DFT results

According to DFT (r2SCAN), a Zn atom (bonded to 4 O; 3.86 Å from the defect) at an O vacancy (charge 0; the missing O was bonded to 1 In and 1 Ga; nearest metals In at 1.6 Å, Ga at 1.6 Å, In at 3.2 Å, Zn at 3.6 Å and Ga at 3.8 Å) in amorphous InGaZnO4 of low density (4.75 g/cm³) (remark: not checked against measurements; a learned potential made the glass; with the core hole its sign may differ) has an initial-state Zn 1s core-level shift (CLS) from the mean Zn binding energy in the defect-free film of -0.23 eV and a Zn 1s binding energy shift in the initial-state approximation, relative to the same atom without the defect of 0.03 eV.